Calculated properties

| Compound | Space group | System | Method | Remark | Result |
|---|---|---|---|---|---|
| In3N6ScY2 | No. 5 | uniaxial [001] strain of +1.6% | DFT (r2SCAN) | doubtful | hole eff. mass (directional harmonic avg.) 0.829 m_e |
| Cu2GaAlO4 | P-3m1 | -0.5% uniaxial strain along [11-20] | PBE0 | - | computed smallest direct gap 4.620 eV |
| As4S4SeTe | No. 44 | uniaxially strained by +3% along [100], zero transverse strain | r2SCAN+rVV10 | - | computed smallest direct gap 1.833 eV |
| SbSe4V | No. 187 | (0001)-plane biaxial strain: +2%, cell clamped out of plane | DFT (LDA) | - | density of states within about 0.2 eV of the Fermi energy 0.501 states/eV per atom; spin polarization near the Fermi level -23.48 %; maximum site-projected spin moment 1.155 μB |